HfTiCN (R3m), O dopant on a N site, dopant: O, 14.3% | revTPSS | density of states N(E) averaged over approximately EF ± 0.4 eV 0.300 states/eV per atom
WGeSi (Cm), Bi substituting for Ge (next to 1 Ge, 4 Si and 5 W), 11.1% Bi | DFT-PBEsol | density of states N(E) averaged over approximately EF ± 0.4 eV 0.246 states/eV per atom
Hg4Pt (Im-3m), neutral Hg monovacancy, 25 atoms per supercell | DFT-PBE | density of states N(E) averaged over approximately EF ± 0.4 eV 0.270 states/eV per atom
Ni2PdPtGe4 (Pm) | DFT (LDA) | density of states N(E) averaged over approximately EF ± 0.4 eV 0.302 states/eV per atom
AgAu2Pt3 (Amm2), neutral B interstitial, 36 atoms per supercell | DFT-PBEsol | density of states N(E) averaged over approximately EF ± 0.4 eV 0.471 states/eV per atom
W2GeSi3 (Cmmm), Mo substituting for W (next to 10 Si), 1 in 8 | DFT-r2SCAN | density of states N(E) averaged over approximately EF ± 0.4 eV 0.126 states/eV per atom
CuAuLi (Imma) | DFT-PBE | density of states N(E) averaged over approximately EF ± 0.4 eV 0.302 states/eV per atom
L12 Pd3Au (Pm-3m) | rev-vdW-DF2 (remark: doubtful) | density of states N(E) averaged over approximately EF ± 0.4 eV 1.151 states/eV per atom
Si2CGe (P3m1), P dopant on a C site, 1 out of 9 | GFN1-xTB (tight binding) | density of states N(E) averaged over approximately EF ± 0.4 eV 0.187 states/eV per atom
MoWTaAs2P (Cm) | DFT-r2SCAN | density of states N(E) averaged over approximately EF ± 0.4 eV 0.417 states/eV per atom
Na2Re2AsP (P4mm), Se substituting for P, under +3% of biaxial strain in the (001) plane, 1 in 4 | DFT-PBE | density of states N(E) averaged over approximately EF ± 0.4 eV 0.507 states/eV per atom
B1 hafnium(III) nitride, Nb dopant on a Hf site, 1 out of 27 | DFT-PBE | density of states N(E) averaged over approximately EF ± 0.4 eV 0.299 states/eV per atom
VTa4C5 (R-3m) | rSCAN | density of states N(E) averaged over approximately EF ± 0.4 eV 0.369 states/eV per atom
PtRhO4 (Cmmm), neutral Rh-on-Pt antisite defect, 24 atoms per supercell | DFT (LDA) | density of states N(E) averaged over approximately EF ± 0.4 eV 0.586 states/eV per atom
ordered Mo0.25W0.75GeSi (I4mm), In dopant on a Si site (next to 5 Ge, 1 Mo and 4 W), dopant: In, 5% | DFT-r2SCAN | density of states N(E) averaged over approximately EF ± 0.4 eV 0.164 states/eV per atom
Ti5CN4 (I4/m), W dopant on a Ti site (next to 2 C and 4 N), 1 out of 15 | TPSS | density of states N(E) averaged over approximately EF ± 0.4 eV 0.406 states/eV per atom
SnGaCu6 (P-6m2) | WC | density of states N(E) averaged over approximately EF ± 0.4 eV 0.306 states/eV per atom
NiPdGe (P4/nmm), Fe dopant on a Pd site, dopant: Fe, 12.5% | PW91 | density of states N(E) averaged over approximately EF ± 0.4 eV 0.323 states/eV per atom | spin polarization around the Fermi energy -32.02 % | total magnetic moment per cell 1.264 μ_B | maximum site-projected spin moment 1.827 μ_B
6R-tantalum disulphide (R3m), Se dopant on a S site (site 4 of 4), 1 out of 16 | rVV10 | density of states N(E) averaged over approximately EF ± 0.4 eV 0.517 states/eV per atom
ordered Hf0.25Zr0.25Ti0.5Si2 (Cm) | DFT-PBEsol | density of states N(E) averaged over approximately EF ± 0.4 eV 0.271 states/eV per atom | ΔE_mix vs. Amm2 ZrTiSi4 and Amm2 HfTiSi4 0.120 meV per atom
Ni3CoSi8 (P4/mmm), Fe dopant on a Ni site (site 2 of 2), 1 out of 12 | DFT (LDA) | density of states N(E) averaged over approximately EF ± 0.4 eV 0.174 states/eV per atom
ordered Ge0.5SiSn0.5C (P3m1), neutral Si monovacancy (4-fold site), 24 atoms per supercell | DFT-r2SCAN | density of states N(E) averaged over approximately EF ± 0.4 eV 0.196 states/eV per atom
TiNaO2 (R3m), Zr dopant on a Ti site, 1 out of 7 | r2SCAN+rVV10 | density of states N(E) averaged over approximately EF ± 0.4 eV 0.379 states/eV per atom
ordered Ta0.5Nb1.5VC3 (C2/m) | vdW-DF-C09 | density of states N(E) averaged over approximately EF ± 0.4 eV 0.423 states/eV per atom
hcp Zn (P63/mmc) | DFT (LDA) | density of states N(E) averaged over approximately EF ± 0.4 eV 0.217 states/eV per atom
C15 YIr2 (Fd-3m), Zr substituting for Y, 1 in 8 | DFT-PBEsol | density of states N(E) averaged over approximately EF ± 0.4 eV 0.745 states/eV per atom
W3NbS2Se6 (P1), neutral O interstitial, 24 atoms per supercell | DFT-r2SCAN (remark: doubtful) | density of states N(E) averaged over approximately EF ± 0.4 eV 0.284 states/eV per atom
indium monobismuthide (InBi) (P4/nmm) | AM05 | density of states N(E) averaged over approximately EF ± 0.4 eV 0.329 states/eV per atom
Ge5Si2C (P3m1) | DFT-PBE | density of states N(E) averaged over approximately EF ± 0.4 eV 0.101 states/eV per atom
Ni5Pt3Si4 (P3m1) | PW91 | density of states N(E) averaged over approximately EF ± 0.4 eV 0.419 states/eV per atom
AuSb2GaTe5 (P3m1), neutral Au monovacancy, 36 atoms per supercell | DFT-PBE | density of states N(E) averaged over approximately EF ± 0.4 eV 0.418 states/eV per atom
WNbSe3Te (P3m1), Sb dopant on a Se site (site 2 of 3), 1 out of 12 | optB88-vdW (remark: doubtful: the average over energy may be far from the value at the Fermi level itself, and can even change the other way) | density of states N(E) averaged over approximately EF ± 0.4 eV 0.457 states/eV per atom